Calculated properties

* C on O's site near the interface of amorphous Al2O3 on β-Ga2O3(-201), 0.8 Å into the β-Ga2O3 from interface 1: HISS (remark: one site in one model; one charge is only metastable; the same calculation in HSE06 missed its lab check) charge transition level (CTL) -1/-2 with the β-Ga₂O₃ VBM set to zero 6.01 eV